Calculated properties

[DFT (r2SCAN)] FeCo5Ga2 [I4/mmm, #139]: mean density of states in a window of roughly ±0.2 eV centred on E_F = 0.437 states/eV per atom, spin polarization near E_F = -27.97 %, largest atomic spin magnetic moment = 3.035 μB
[hybrid DFT (HSE06)] LuPt7 [Fm-3m, #225] (remark: doubtful): mean density of states in a window of roughly ±0.2 eV centred on E_F = 0.765 states/eV per atom
[r2SCAN-L] Zr2TaS5Te [Cm, #8] (remark: doubtful): mean density of states in a window of roughly ±0.2 eV centred on E_F = 0.408 states/eV per atom
[DFT (r2SCAN)] Mn6CO2 [P-31m, #162], 10 GPa: mean density of states in a window of roughly ±0.2 eV centred on E_F = 0.445 states/eV per atom, spin polarization near E_F = -28.96 %, largest atomic spin magnetic moment = 3.144 μB